First-principles data

Ga1 H4 Na1 (Cmcm) by r2SCAN => reaction energy for H2 evolution 0.12 eV per molecule, mass of H2 liberated in step 1 per unit mass of starting material 2.08 %
Al1 H4 Li1 (Pnma) by r2SCAN (remark: the crystal is unstable) => reaction energy for H2 evolution -0.11 eV per molecule